Formula & Space group & Case & Theory & Result & experiment \\
\hline
cubic Re$_3$As & Pm$\bar{3}$n, No. 223 & non-spin-polarized & GGA-PBE & mass per unit volume 17.30 g/cm3; E$_{coh}$ 5.84 eV per atom; electronic density of states at the Fermi level N(E$_F$) 1.05 per eV per atom & - \\
monoclinic BeCrO$_4$ & Cc, No. 9 & - & r2SCAN+U & mass per unit volume 2.28 g/cm3; decomposition energy (negative if stable) 16 meV per atom & - \\
hexagonal MnO & P6$_3$/mmc, No. 194 & - & r2SCAN+U & mass per unit volume 4.64 g/cm3; decomposition energy (negative if stable) 16 meV per atom & MnO (Fm-3m): density 5.37 g/cm³ (296 K) \\
chalcopyrite CuAlTe$_2$ & - & - & GGA-PBE & mass per unit volume 5.11 g/cm3; decomposition energy (negative if stable) -37 meV per atom; E$_{coh}$ 3.29 eV per atom & density 5.5 g/cm³ (chalcopyrite) \\
tetragonal UMn$_4$P$_2$ & P4$_2$/mnm, No. 136 & - & GGA-PBE & mass per unit volume 9.36 g/cm3; decomposition energy (negative if stable) -26 meV per atom; E$_{coh}$ 4.72 eV per atom; electronic density of states at the Fermi level N(E$_F$) 1.39 per eV per atom & - \\
cubic FeCr$_2$N$_4$ & Fd$\bar{3}$m, No. 227 & - & r2SCAN meta-GGA & mass per unit volume 5.22 g/cm3; decomposition energy (negative if stable) 318 meV per atom; E$_{coh}$ 4.62 eV per atom; electronic density of states at the Fermi level N(E$_F$) 0.48 per eV per atom & - \\
trigonal PbNi$_2$F$_6$ & P$\bar{3}$1m, No. 162 & - & r2SCAN+U & mass per unit volume 5.71 g/cm3 & - \\
Mn2Pt3O8 & C2/m & - & r2SCAN+U+rVV10 & mass per unit volume 8.73 g/cm3; decomposition energy (negative if stable) 101 meV per atom & - \\